* ZrAu₂ (I4/mmm, #139), (110) slab, 5.0 Å film: DFT-PBEsol work function 4.36 eV
* Nb₃VTe₈, Sb at the Te position (next to 2 Nb and 1 V) in a sheet, 12.5% Sb: r2SCAN+rVV10 (remark: not the ground state; doubtful) work function 4.88 eV
* Ag₂SnTe₃ (Fdd2, #43), (010) slab, 6.8 Å film: DFT-PBEsol work function 4.98 eV
* BaGa₂Ge₂ (P-3m1, #164), (10-11) slab, 10.0 Å film: DFT (r2SCAN) (remark: doubtful) work function 3.30 eV
* VMn₃Te₈, neutral vanadium-on-Te antisite defect (next to 3 Mn) in a sheet, 36-atom cell: DFT-PBEsol (remark: doubtful) work function 4.57 eV
* Ni₂Cu₇ (P-31m, #162), (10-10) slab, 3.7 Å film: r2SCAN+SOC work function 4.38 eV
* La3Bi7, (010) film, about 13 Å thick, with Sb for the outermost Bi: BEEF-vdW work function 3.66 eV
* Nb₂CSSe (P3m1, #156), two-dimensional structure, 1 layer: rVV10 (remark: doubtful) work function 5.13 eV
* CaCuIn₂ (Cmcm, #63), (010) slab, 10.6 Å film: BLYP work function 2.59 eV
* Nb2Si (I4/mcm), (101) surface, 9.8 Å film: TASK work function 3.29 eV
* Ca2Mg5Y (I4/mmm), (100) surface, 13.3 Å film: hybrid DFT (HSE06) work function 3.32 eV
* TaTiSi2, (11-20) film, about 7 Å thick ({110} on the underlying cubic axes), with C for the outermost Si: vdW-DF-cx work function 4.81 eV
* MoCoP (Pnma), (100) surface, 5.7 Å film: DFT (LDA) work function 5.25 eV
* Y₃NbRu₄ (P4/mmm, #123), (110) slab, 6.9 Å film: HISS work function 3.91 eV
* CoNi₃ (P4/mmm, #123), (110) slab, 3.5 Å film: DFT (r2SCAN) work function 4.88 eV
* MgCu₃Ga₂ (P6₃/mmc, #194), (10-10) slab, 7.2 Å film: r2SCAN+rVV10 work function 4.40 eV
* Nb2VMo (F-43m), (110) surface, 6.7 Å film: WC work function 4.26 eV
* YScPd2Ga2 (P-3m1), (10-10) surface, 11.4 Å film: DFT (r2SCAN) work function 4.46 eV
* CoPt₂Ni (P4/mmm, #123), (110) slab, 3.8 Å film: rVV10+SOC work function 5.49 eV
* HfZr₂Ti₂N₅ (I4mm, #107), (110) slab, 6.6 Å film: DFT-PBEsol work function 2.46 eV
* B1 ZnO, (110) slab, 9.1 Å film: PBEsol+D3 work function 5.24 eV [experiment: ZnO (wurtzite, P63mc): work function 4.5 eV (nominal, varies with doping and surface)]
* BaAgSi (P6₃/mmc, #194), (11-20) slab, 8.7 Å film: DFT (LDA) work function 2.97 eV
* Ir₅Pt (Cmmm, #65), (100) slab, 7.7 Å film: r2SCAN+SOC work function 5.63 eV
* CaAuZn₃ (I4mm, #107), (100) slab, 4.1 Å film: DFT-PBEsol work function 3.62 eV
* CoCr2Se4 (C2/m), (001) surface, 5.4 Å film: DFT (r2SCAN) (remark: doubtful) work function 5.33 eV
* AuCuSn₂ (R-3, #148), (11-20) slab, 11.0 Å film: hybrid DFT (HSE06) work function 4.42 eV
* Ta₂SnSe₄ (Imm2, #44), (100) slab, 5.1 Å film: hybrid DFT (HSE06) (remark: doubtful) work function 4.56 eV
* Pt₄Cu₃Al (C2/m, #12), (100) slab, 9.9 Å film: r2SCAN+SOC work function 5.03 eV
* La3In2Ga (P-3m1), (10-10) surface, 14.1 Å film: DFT (LDA) work function 3.30 eV
* HfTaN₂ (P-3m1, #164), (10-10) slab, 5.2 Å film: r2SCAN+SOC work function 4.26 eV
* In2AlSb3 (Cm), (010) surface, 8.6 Å film: DFT-PBEsol work function 4.36 eV
* NbMo₂Se₆ (Cm, #8), two-dimensional structure, 2 layers: rVV10 work function 5.57 eV